MgScB4 (No. 47), In replacing Mg, 1 in 4 by PBE -> DOS within ~0.4 eV of E_F 0.208 states/eV per atom
Al8C3Ge3 (Cm) by LDA -> DOS within ~0.4 eV of E_F 0.168 states/eV per atom